Computed values

HSE run on Sr₂BiAlO₆ (R-3, No. 148) finished: magnetic moment = 0.00 μB per atom